[r²SCAN + spin-orbit coupling] CuLaSe2 in P2_1/c, #14, mobile electrons: thermoelectric power (TEP) at 300 K with doping of 1e+18 per cubic centimetre = -408 μV K⁻¹, thermoelectric power (TEP) at 300 K with doping of 1e+19 per cubic centimetre = -218 μV K⁻¹, thermoelectric power (TEP) at 300 K with doping of 1e+20 per cubic centimetre = -82 μV K⁻¹, thermoelectric power (TEP) at 300 K with doping of 1e+21 per cubic centimetre = -49 μV K⁻¹
[r²SCAN + spin-orbit coupling] Bi3AsSe3 in P2_1/m, #11, hole carriers (remark: The undoped crystal's own electrons and holes change the coefficient by 10 μV/K or more up to 10¹⁹ per cm³ at 300 K, up to 10²⁰ at 600 K and up to 10²⁰ at 900 K, and the second set's often at heavier doping and lower temperature too. Those values, of which some even have their sign reversed, hang on the gap, and on giving electrons and holes the same relaxation time. r2SCAN usually makes a gap too narrow. HSE06 gives these bands a gap of 0.04 eV): thermoelectric power (TEP) at 300 K with doping of 1e+18 per cubic centimetre = 51 μV K⁻¹, thermoelectric power (TEP) at 300 K with doping of 1e+19 per cubic centimetre = 150 μV K⁻¹, thermoelectric power (TEP) at 300 K with doping of 1e+20 per cubic centimetre = 79 μV K⁻¹, thermoelectric power (TEP) at 300 K with doping of 1e+21 per cubic centimetre = 42 μV K⁻¹